compound; symmetry; case; method; remark; result
ruthenium aluminide; Pm-3m; Br_{i} diffusion; RPBE on rescaled r2SCAN geometries; "not checked against measurements; the small cell strains the interstitial, raising its energy; the small cell strains the saddle, raising its energy"; "E_m (3D diffusion, without ZPE) 0.90 eV; migration energy E_m for three-dimensional diffusion including r2SCAN ZPE 0.88 eV"
AuAl2; Fm-3m; P migration by the interstitial mechanism, at rest P takes a site of Au and pushes that atom out; RPBE on rescaled r2SCAN geometries; "not checked against measurements; the lowest interstitial has a host atom off its site, which may take a high barrier to reach; in the undisturbed crystal it would dissolve less, bind to vacancies more strongly and perhaps move faster; reaching this path from the most stable site may cost more"; "E_m (3D diffusion, without ZPE) 0.82 eV; migration energy E_m for three-dimensional diffusion including r2SCAN ZPE 0.82 eV"
tungsten disilicide; I4/mmm; H_{i} diffusion; r2SCAN; not checked against measurements; "E_m (3D diffusion, without ZPE) 0.73 eV; migration energy for three-dimensional diffusion including zero-point energy 0.69 eV"
ruthenium monosilicide; Pm-3m; Br_{i} diffusion, pathway passes through substitutional Br on the Si site, with the Si atom kicked out; PBEsol on rescaled r2SCAN geometries; "not checked against measurements; the small cell strains the interstitial, raising its energy; the small cell strains the saddle, raising its energy; the barrier differs much at the rougher settings that chose the path"; "E_m (3D diffusion, without ZPE) 1.07 eV; migration energy E_m for three-dimensional diffusion including r2SCAN ZPE 1.06 eV"
cobalt disilicide; Fm-3m; H_{i} diffusion; r2SCAN+rVV10 on rescaled r2SCAN geometries; not checked against measurements; "E_m (3D diffusion, without ZPE) 0.19 eV; migration energy E_m for three-dimensional diffusion including r2SCAN ZPE 0.15 eV"
zirconium nitride; Fm-3m; Br_{i} diffusion, resting state: Br_N + kicked-out N; r2SCAN+rVV10 on rescaled r2SCAN geometries; "not checked against measurements; the small cell strains the interstitial, raising its energy; the small cell strains the saddle, raising its energy"; "E_m (3D diffusion, without ZPE) 2.87 eV; migration energy E_m for three-dimensional diffusion including r2SCAN ZPE 2.87 eV"